First-principles data

We ran hybrid DFT (HSE06) on strontium substituting for aluminum (SrAl) in wurtzite AlN (P63mc, #186) (charge 0, spin 1/2, about Cs symmetry, nucleus: Al with 4 N at 1.86 to 1.93 Å, 1.93 Å from the atom with the most spin) (remark: the isotropic part lacks core polarization) and found that its aluminum-27 A-tensor principal value closest to zero is -17.9 MHz, its intermediate-magnitude principal value of the ²⁷Al hyperfine tensor is -19.9 MHz and its largest-magnitude principal value of the ²⁷Al hyperfine tensor is -20.6 MHz.
When a gallium–vacancy defect pair (GaAl–VAl) in α-Al2O3 (R-3c, #167) (charge -1, spin 1, about C1 symmetry, nucleus: Al with 6 O at 1.83 to 1.96 Å, 8.25 Å from the atom with the most spin) is calculated with hybrid DFT (HSE06) (remark: the isotropic part lacks core polarization), the aluminum-27 A-tensor principal value closest to zero is -11.2 MHz, the intermediate-magnitude principal value of the ²⁷Al hyperfine tensor is -12.9 MHz and the largest-magnitude principal value of the ²⁷Al hyperfine tensor is -13.3 MHz.